Calculated properties

Formula, Symmetry, System, Functional, Remark, Electronic DOS in a window of about ±0.4 eV centered on the Fermi energy [states/eV per atom]
Ni2 Si3 V1, P-4m2, "Bi-for-Si substitution (Bi_{Si}) (site 1 of 3), 8.33% Bi", PBEsol, "doubtful: the average over energy may be far from the value at the Fermi level itself, and can even change the other way", 0.690